Calculations on orthorhombic Ga3AlAs3Sb (space group Pmm2) with r2SCAN+D3(BJ) yield an average electron effective mass of 0.15 m_0.
Calculations on rhombohedral Li8HfO6 (space group R-3) with DFT-PBE (remark: doubtful) yield an average electron effective mass of 1.57 m_0.
With DFT-r2SCAN, we obtain for monoclinic InGa2P3 (space group Cm) (+2.25% axial strain along [100] at fixed cross-section) (remark: doubtful: the result may have an error that comes from the set-up or the analysis) an average electron effective mass of 0.18 m_0.
With DFT-r2SCAN, we obtain for tetragonal Ca4CCl4 (space group I4/mmm) an average electron effective mass of 0.43 m_0.
Calculations on orthorhombic KAu2Br3 (space group Cmcm) with DFT (LDA) yield an average electron effective mass of 0.84 m_0.
Calculations on monoclinic ScCu2InO4 (space group P2/m) with DFT-PBEsol yield an average electron effective mass of 0.66 m_0.
Calculations on monoclinic Pb2ZrHfO6 (space group Cm) with vdW-DF2 (remark: doubtful) yield an average electron effective mass of 0.36 m_0.
Calculations on cubic ordered Al0.75Ga0.25P (space group P-43m) (+1.6% (111) biaxial strain) with r2SCAN+D4 yield an average electron effective mass of 0.44 m_0.
With PBE+D3(BJ), we obtain for rhombohedral As2Te2S (space group R3m) (remark: doubtful: the gap is so narrow that the bands may be inverted) an average electron effective mass of 0.07 m_0.
Calculations on tetragonal KN3 (space group P4/mmm) (in the RbN3 lattice) with DFT (LDA) yield an average electron effective mass of 0.68 m_0.
Calculations on Be3MgS2Se2 (space group R3m) with DFT-PBE yield an average electron effective mass of 0.37 m_0.
With DFT-PBEsol, we obtain for orthorhombic NaH2AlCO5 (space group Imma) (-1% uniaxial strain parallel to [001]) (remark: doubtful) an average electron effective mass of 1.65 m_0.
Calculations on rhombohedral TiSn3S8 (space group R-3m) with PW91 yield an average electron effective mass of 0.60 m_0.
Calculations on AgBiO2 (space group C2/m) with DFT-PBEsol yield an average electron effective mass of 0.36 m_0.
Calculations on monoclinic ordered Hf0.25Ti0.75O2 (space group Cm) (-0.75% (001) biaxial strain) with DFT-PBE yield an average electron effective mass of 0.94 m_0.
With PBE+D3(BJ), we obtain for monoclinic HfPtS4 (space group P2/m) an average electron effective mass of 0.43 m_0.
With DFT-PBE, we obtain for monoclinic Al2TaNbO8 (space group Cm) (+2% (010) biaxial strain) (remark: doubtful) an average electron effective mass of 1.76 m_0.
Calculations on orthorhombic Sr2HfTiO6 (space group Amm2) (+1.5% (001) biaxial strain) with vdW-DF-cx yield an average electron effective mass of 1.94 m_0.
Calculations on Cs2Pt3S2Se2 (space group Fmm2) with DFT-PBEsol (remark: doubtful) yield an average electron effective mass of 0.97 m_0.
As measured, unstrained SiC (zincblende, F-43m) has an electron mass of 0.31 m_e. Calculations on 3C-SiC (+3% uniaxial strain parallel to [110]) with vdW-DF-cx yield an average electron effective mass of 0.30 m_0.
With DFT (LDA), we obtain for tetragonal MgGeO3 (space group I4/mcm) (at a pressure of 7.5 GPa) an average electron effective mass of 0.33 m_0.
With DFT-r2SCAN, we obtain for trigonal ordered Ge0.5Si0.5O2 (space group P321) an average electron effective mass of 0.57 m_0.
Measurements on unstrained Cu2O (cuprite, Pn-3m) find an electron mass of 0.99 m_e (polaron mass, uncorrected). With DFT-PBEsol, we obtain for cuprite Cu2O (+2% uniaxial strain parallel to [110]) an average electron effective mass of 0.97 m_0.
With vdW-DF-cx, we obtain for cubic K3LaI6 (space group Fm-3m) (remark: doubtful) an average electron effective mass of 1.02 m_0.